First-principles data

According to HSE06 on r2SCAN geometries, an O atom (bonded to 1 Ga and 2 Zn; 3.81 Å from the defect) at an O vacancy (charge 0; the missing O was bonded to 1 In, 2 Ga and 1 Zn; nearest metals Zn at 1.5 Å, Ga at 1.7 Å, Ga at 2.3 Å, In at 2.4 Å and Ga at 3.7 Å) in amorphous InGaZnO4 of low density (5.53 g/cm³) (remark: such values missed their lab check; a learned potential made the glass; the sign means little, as η is near 1) has a C_Q(¹⁷O) of -3.94 MHz.